Calculated properties

- bismuth copper cobalt oxide (Bi2CuCoO6) (C2/c, no. 15): r²SCAN+U+rVV10 formation energy -1.09 eV/atom
- KTcO(AsO4) (Pna21): r²SCAN formation energy -1.70 eV/atom